{"compound": "rhombohedral YOF", "space_group": "#166", "method": "DFT-r2SCAN", "bulk modulus [GPa]": 146, "shear modulus [GPa]": 70, "Young's modulus [GPa]": 180}
{"compound": "Zr₃NiSi₃", "space_group": "#12", "method": "DFT-r2SCAN", "bulk modulus [GPa]": 159, "shear modulus [GPa]": 96, "Young's modulus [GPa]": 240}
{"compound": "Sc₂PtSn", "space_group": "#11", "method": "DFT-r2SCAN", "bulk modulus [GPa]": 103, "shear modulus [GPa]": 49, "Young's modulus [GPa]": 127}
{"compound": "Cs₂AsF₅", "space_group": "#107", "method": "DFT-r2SCAN", "bulk modulus [GPa]": 17, "shear modulus [GPa]": 7, "Young's modulus [GPa]": 18}
{"compound": "LiNbO3-type LiTaO₃", "method": "DFT-r2SCAN", "bulk modulus [GPa]": 133, "shear modulus [GPa]": 93, "Young's modulus [GPa]": 226, "lab value": "bulk modulus = 126.36 GPa (trigonal, 298 K, adiabatic, Hill average of single-crystal elastic constants), shear modulus = 92.02 GPa (trigonal, 298 K, Hill average of single-crystal elastic constants), Young's modulus = 200 GPa (approximate value)"}